Computed values

bare molybdenum(110), triethylaluminium adsorbed on a full inhibitor layer of aniline (bound by aniline → C6H6N* + ½ H2; 2.6 per nm²), 1.54 nm² cell by r2SCAN+rVV10 → d(Al_mol···N_inh), shortest 2.09 angstrom, height of the precursor's Al relative to the undisturbed layer's topmost non-H atom 2.1 angstrom, Q_Bader(adsorbate) 0.01 e